Simulation summary

compound & symmetry & system & theory & conduction band minimum below the vacuum level [eV] \\
\hline
Si$_{5}$C & I-4m2, tetragonal & (100) face, d$_{slab}$ = 3.6 Å, hydrogen termination & r2SCAN & 3.31 \\
HfZrSn2S8 & Pm & sheet, 1 layer & r2SCAN+D3(BJ) & 5.27 \\